Sr2HgO2Cl2 in C2/m, +1% biaxial strain in the (001) plane, other dimensions held
functional: DFT-PBEsol
computed band gap: 3.38 eV